* wurtzite AlN (P63mc), Ca on Al's site next to a vacancy of N: HSE06 hybrid DFT spin magnetic moment in the +2 charge state 0 Bohr magnetons, spin magnetic moment in the +1 charge state 1 Bohr magnetons, spin magnetic moment in the 0 charge state 0 Bohr magnetons, spin magnetic moment in the -1 charge state 1 Bohr magnetons, spin magnetic moment in the -2 charge state 0 Bohr magnetons
* manganese distannide (#140), (101) facet, Sn-terminated, with Mn beneath: r2SCAN meta-GGA E$_{vac}$ − E$_F$ 4.16 eV
* tantalum(V) nitride (#63), Ta-site Ti (Ti$_{\mathrm{Ta}}$), site 4c at 0 0.2 0.25: HSE06 hybrid DFT (3+/−) defect level above the top of the valence band 0.99 eV, (3+/−) defect level below the bottom of the conduction band 1.25 eV
* CdZn$_2$Te$_3$ (#9), Zn-site vanadium, site 4a at 0.0 0.25 0.5, in the growth that favours it most: r²SCAN+rVV10 with HSE06 band edges formation energy (charge +1, Fermi level at VBM) 0.34 eV, formation energy (charge 0, Fermi level at VBM) 1.16 eV, formation energy (charge -1, Fermi level at VBM) 3.26 eV, formation energy (charge -2, Fermi level at VBM) 6.11 eV
* L12-ordered CrPt$_3$, dilute Al dopant: r2SCAN meta-GGA (remark: it replaces Cr) enthalpy of solution at saturation 0.14 eV, solute misfit volume -0.2 Å³ per solute atom
* Tm$_4$O$_4$(BO$_3$)Cl (#14), Cl-site S (S$_{\mathrm{Cl}}$), in the growth that favours it most: r²SCAN with HSE06 band edges defect formation energy at mid-gap 0.41 eV
* PbTi$_2$O$_6$ (#12), neutral Pb monovacancy (V$_{\mathrm{Pb}}$), Pb-rich: r2SCAN meta-GGA formation energy of the unrelaxed defect 10.82 eV, change in net magnetic moment 2 Bohr magnetons
* calcium orthostannate (#74), O monovacancy (V$_{\mathrm{O}}$), site 8h at 0 0.04 0.25: r²SCAN with HSE06 band edges (remark: further charges may be stable) (2+/+) defect level above the top of the valence band 2.29 eV, (2+/+) defect level below the bottom of the conduction band 1.45 eV, (+/0) defect level above the top of the valence band 2.57 eV, (+/0) defect level below the bottom of the conduction band 1.16 eV